Calculations on rutile-type ZrO2 with DFT (PBEsol) yield an energy relative to the P21/c structure of 77.07 meV/atom.

With DFT-LDA, we obtain for tetragonal Pb2SnTiO6 (lead tin titanium oxide) (space group P4mm) (remark: doubtful: it includes the strain energy of another functional's geometry) an energy relative to the P21/c structure of -4.84 meV/atom.

Calculations on t-HfO2 with r2SCAN meta-GGA (remark: doubtful: it includes the strain energy of another functional's geometry) yield an energy relative to the P21/c structure of 62.87 meV/atom.

With LAK, we obtain for ZrSe2 (space group I41/amd) (remark: doubtful: it includes the strain energy of another functional's geometry) an energy relative to the P21/c structure of 17.96 meV/atom.

With MACE-MPA-0 (machine-learned potential), we obtain for tetragonal Ag2Te (silver telluride) (space group I4/mmm) an energy relative to the P21/c structure of 27.26 meV/atom.

With TPSS, we obtain for tetragonal WO3 (space group P4/ncc) (remark: doubtful: it includes the strain energy of another functional's geometry) an energy relative to the P21/c structure of 3.85 meV/atom.

Calculations on monoclinic RbH2PO4 (space group P2_1/m) with r2SCAN meta-GGA yield an energy relative to the P21/c structure of 3.12 meV/atom.

With PBE+D3(BJ), we obtain for ZrS2 (space group I41/amd) an energy relative to the P21/c structure of 102.0 meV/atom.

Calculations on rutile TiO2 with MACE-MPA-0 (machine-learned potential) yield an energy relative to the P21/c structure of -54.03 meV/atom.

Calculations on akimotoite (MgSiO3) (space group R-3) with r2SCAN meta-GGA yield an energy relative to the P21/c structure of 109.2 meV/atom.

Calculations on tetragonal VNbO4 (vanadium niobium oxide) (space group I-4m2) with PET-OMat-S (machine-learned potential) yield an energy relative to the P21/c structure of 10.95 meV/atom.

Calculations on cubic Sr2CaWO6 (strontium calcium tungsten oxide) (space group Fm-3m) with MACE-MPA-0 (machine-learned potential) yield an energy relative to the P21/c structure of 75.54 meV/atom.

With DFT (PBE), we obtain for trigonal Ca2GeO4 (space group P-3m1) (remark: doubtful: it includes the strain energy of another functional's geometry) an energy relative to the P21/c structure of 146.1 meV/atom.

With PET-OMat-S (machine-learned potential), we obtain for orthorhombic TiVO4 (titanium vanadium oxide) (space group Pmn2_1) an energy relative to the P21/c structure of 3.30 meV/atom.

Calculations on trigonal LiMoP2O8 (space group P3) with DFT (PBEsol) (remark: doubtful: it includes the strain energy of another functional's geometry) yield an energy relative to the P21/c structure of 33.29 meV/atom.

With MS2, we obtain for NaSb (space group P63/mmc) (remark: doubtful: it includes the strain energy of another functional's geometry) an energy relative to the P21/c structure of 750.0 meV/atom.

With DFT-LDA, we obtain for trigonal ZnGeN2 (space group P3m1) an energy relative to the P21/c structure of 125.9 meV/atom.

Calculations on rhombohedral Na3YCl6 (sodium yttrium chloride) (space group R-3) with PET-OMat-S (machine-learned potential) yield an energy relative to the P21/c structure of -2.54 meV/atom.

With r2SCAN meta-GGA, we obtain for Bi2O3 (space group P-3m1) (remark: doubtful) an energy relative to the P21/c structure of 95.20 meV/atom.

With LAK, we obtain for orthorhombic FeTaO4 (iron tantalum oxide) (space group Cmmm) (remark: not the ground state; doubtful: it includes the strain energy of another functional's geometry) an energy relative to the P21/c structure of -2.58 meV/atom.